Simulation summary

K3PaNp2O9 (P-3m1) by DFT-r2SCAN -> electron mass (in the ab plane) 12 m_e, electron mass (along c) 45 m_e
monoclinic Sr₂NiPoO₆ (C2/m) by r²SCAN+U -> electron mass (along b) 0.43 m_e, electron mass (at 2° from the normal to the bc plane) 0.54 m_e, electron mass (at 2° from c) 0.58 m_e
triclinic TlSnS₃ (P1̄) by r²SCAN+rVV10 -> electron mass (at 20° from [111]) 0.36 m_e, electron mass (at 15° from a) 0.84 m_e, electron mass (at 14° from [01−1]) 0.98 m_e
trigonal RbNaPtH₆ (P312) by DFT-r2SCAN -> electron mass (in the ab plane) 1.3 m_e, electron mass (along c) 0.64 m_e
triclinic NaTc₁₂Br₂₅ (P1̄) by r²SCAN+rVV10 -> electron mass (at 2° from [01−1]) 1.6 m_e, electron mass (at 21° from a) 17 m_e, electron mass (at 3° from [1−1−1]) 24 m_e
Rb2Ga2O(PO4)2 (P-1) by DFT-r2SCAN -> electron mass (at 4° from b) 0.46 m_e, electron mass (at 16° from the normal to the bc plane) 0.52 m_e, electron mass (at 7° from the normal to the ab plane) 0.61 m_e
hexagonal KAgTe (P6₃/mmc) by r²SCAN+rVV10 -> electron mass (in the ab plane) 0.090 m_e, electron mass (along c) 0.44 m_e
orthorhombic Pr₂Ti₃O₈Cl₂ (Pbcn) by DFT-r2SCAN -> electron mass (along c) 5.0 m_e
orthorhombic La₃BSe₆ (Cmc2₁) by r²SCAN+rVV10 -> electron mass (along a) 0.56 m_e, electron mass (along c) 2.0 m_e, electron mass (along b) 2.0 m_e
orthorhombic Rb₄OSe (Fddd) by r²SCAN+rVV10 -> electron mass (along a) 0.33 m_e, electron mass (along c) 0.33 m_e, electron mass (along b) 0.36 m_e
triclinic C₁₂H₁₂N₂O₈S (P1̄) by r²SCAN+rVV10 -> electron mass (at 10° from the normal to the ab plane) 3.1 m_e, electron mass (at 8° from b) 4.6 m_e
triclinic TlZrPS₅ (P1̄) by r²SCAN+rVV10 -> electron mass (at 4° from b) 0.53 m_e, electron mass (at 14° from [10−1]) 4.5 m_e, electron mass (at 21° from the normal to the bc plane) 7.9 m_e
Ba2CaWN4 (Pmmn) by DFT-r2SCAN -> electron mass (along a) 0.61 m_e, electron mass (along b) 0.68 m_e, electron mass (along c) 1.7 m_e
hexagonal Zn₃(BO₃)(PO₄) (P6̄) by DFT-r2SCAN -> electron mass (in the ab plane) 0.44 m_e, electron mass (along c) 0.50 m_e
triclinic C₁₇H₁₀BrNO₃ (P1̄) by r²SCAN+rVV10 -> electron mass (at 3° from b) 2.3 m_e, electron mass (at 2° from the normal to the bc plane) 8.8 m_e
AgNiO(AsO4) (P-1) by r²SCAN+U -> electron mass (at 13° from the normal to the ac plane) 2.0 m_e, electron mass (at 26° from [101]) 9.1 m_e, electron mass (at 6° from [10−1]) 28 m_e